DFT results

At the GGA-PBEsol level, strontium-doped Hf0.5Zr0.5O2 in the polar Pca2_1 phase, Sr on 3.12% of cation sites with compensating V_O on 1.56% of O sites (polar-phase (001) in-plane lattice, ε_∥ = -3%, this phase in its lowest-energy epitaxial orientation, single quasirandom Zr16Hf15SrO63 supercell) (remark: not checked against measurements) shows a shortest edge length of the pseudo-cubic unit cell of 4.889 Å, an intermediate-length cell edge in the pseudocubic setting of 5.095 Å and a longest pseudocubic lattice parameter of 5.312 Å.

At the GGA-PBEsol level, non-polar orthorhombic (Pbcn) HfO2 with Al on 6.25% of the cation sites and H on 3.12% of the anion sites (stress-free, one quasi-random Hf30Al2O62H2 cell) (remark: not checked against measurements) shows a shortest edge length of the pseudo-cubic unit cell of 4.897 Å, an intermediate-length cell edge in the pseudocubic setting of 5.165 Å and a longest pseudocubic lattice parameter of 5.681 Å.

According to LDA, monoclinic Hf0.5Zr0.5O2 (P21/c) alloyed with Sc and V at 9.38% and 9.38% of the metal sites, respectively (fully relaxed Hf13Zr13Sc3V3O64 supercell, one special quasi-random structure) (remark: not checked against measurements) has a shortest edge length of the pseudo-cubic unit cell of 5.031 Å, an intermediate-length cell edge in the pseudocubic setting of 5.105 Å and a longest pseudocubic lattice parameter of 5.230 Å.

At the r²SCAN level, (Sr, Nb):ZrO2, antipolar orthorhombic Pbca, Sr/(all cations) = 6.25%, Nb/(all cations) = 12.5% (fully relaxed Zr26Nb4Sr2O64 supercell, one special quasi-random structure) (remark: not checked against measurements) shows a shortest edge length of the pseudo-cubic unit cell of 5.058 Å, an intermediate-length cell edge in the pseudocubic setting of 5.116 Å and a longest pseudocubic lattice parameter of 5.282 Å.

At the HSE level, tetragonal (P42/nmc) Hf0.5Zr0.5O2 with Y on 12.5% of the cation sites and F on 6.25% of the anion sites (stress-free, one quasi-random Hf14Zr14Y4O60F4 cell) (remark: not checked against measurements; the tetragonal cell is distorted, and is tetragonal only on average) shows a shortest edge length of the pseudo-cubic unit cell of 5.108 Å, an intermediate-length cell edge in the pseudocubic setting of 5.142 Å and a longest pseudocubic lattice parameter of 5.263 Å.

At the LDA level, monoclinic (P21/c) ZrO2 with Al on 12.5% of the cation sites and compensating vacancies on 3.12% of the O sites (clamped to the polar phase's (001) plane at +2% biaxial strain, in its own lowest orientation, one quasi-random Zr28Al4O62 cell) (remark: not checked against measurements) shows a shortest edge length of the pseudo-cubic unit cell of 5.040 Å, an intermediate-length cell edge in the pseudocubic setting of 5.084 Å and a longest pseudocubic lattice parameter of 5.273 Å.

At the r²SCAN level, P42/nmc tetragonal Hf0.5Zr0.5O2, Mg on 6.25% of cation sites, compensating O vacancies on 3.12% of O sites (polar-phase (111) in-plane lattice, ε_∥ = -2%, this phase in its lowest-energy epitaxial orientation, single quasirandom Hf15Zr15Mg2O62 supercell) (remark: not checked against measurements; the tetragonal cell is distorted, and is tetragonal only on average) shows a shortest edge length of the pseudo-cubic unit cell of 5.079 Å, an intermediate-length cell edge in the pseudocubic setting of 5.102 Å and a longest pseudocubic lattice parameter of 5.183 Å.

According to LDA, strontium-doped Hf0.5Zr0.5O2 in the polar Pca2_1 phase, Sr on 6.25% of cation sites with compensating V_O on 3.12% of O sites (polar-phase (111) in-plane lattice, ε_∥ = +2%, this phase in its lowest-energy epitaxial orientation, single quasirandom Hf15Zr15Sr2O62 supercell) (remark: not checked against measurements; the best-oriented polar phase is strongly distorted) has a shortest edge length of the pseudo-cubic unit cell of 5.062 Å, an intermediate-length cell edge in the pseudocubic setting of 5.090 Å and a longest pseudocubic lattice parameter of 5.204 Å.